Calculated properties

Ba3(BO3)Br3 (P-1) / r2SCAN+rVV10 / electrons per atom (filled shells, Ba 5p) 5.9 / band centre from the valence band top (filled shells, Ba 5p) -10.94 eV / electrons per atom (filled shells, B 2p) 1.1 / band centre from the valence band top (filled shells, B 2p) -3.68 eV / electrons per atom (filled shells, O 2p) 5.2 / band centre from the valence band top (filled shells, O 2p) -2.10 eV